DFT results

Formula  System  Functional  Shortest F-W distance [Å]  Bader charge of the F solute [e]  Expansion normal to the boundary, relative to the clean one [Å]
F at the Σ13 (510)[001] symmetric tilt grain boundary in bcc W  interstitial, 3.91 solute atoms per nm²  DFT-r2SCAN  2.18  -0.83  0.41